Ca on Al's site next to Zr on Al's site in wurtzite AlN (P63mc) (charge -1, spin 1/2, about Cs symmetry, nucleus: Al with 4 N at 1.87 to 1.92 Å, 3.0 Å from the atom with the most spin) was studied in DD-PBE0 on HSE06 geometries (remark: the isotropic part lacks core polarization), where its isotropic ²⁷Al hyperfine coupling a equals 33.7 MHz and its axial ²⁷Al hyperfine coupling b (A∥ = a + 2b) equals 0.60 MHz.
The (Si_Al + Si_Al) complex in theta-Al2O3 (charge +1, spin 1/2, on the Al site with 4 O at a mean 1.77 Å and the Al site with 4 O at a mean 1.77 Å, about Cs symmetry, nucleus: Al with 6 O at 1.85 to 1.99 Å, 3.28 Å from the atom with the most spin, mean of 2 alike) was studied in r²SCAN on HSE06 geometries (remark: this charge is never the stable one; the isotropic part lacks core polarization), where its isotropic ²⁷Al hyperfine coupling a equals 31.5 MHz and its axial ²⁷Al hyperfine coupling b (A∥ = a + 2b) equals 1.68 MHz.